First-principles data

MnPt2Au (P4/mmm) / r²SCAN + SOC / orbital moments (spins along c, Mn) 0.015 μB / orbital moments (spins along c, Pt) 0.010 μB / orbital moments (spins along a, Mn) 0.018 μB / orbital moments (spins along a, Pt) 0.012 μB
CrRh₃Ir₂ (P2₁/m, monoclinic) / r²SCAN + SOC / orbital moments (spins along [−0.01 0 1], Cr) 0.040 μB / orbital moments (spins along [1 0 0.01], Cr) 0.050 μB